Simulation summary

rhombohedral NiBaF6 (R-3m) | WC | atomic volume 13 Å^3/atom
tetragonal Cu3Si4 (I4/mmm) | r2SCAN meta-GGA | atomic volume 13 Å^3/atom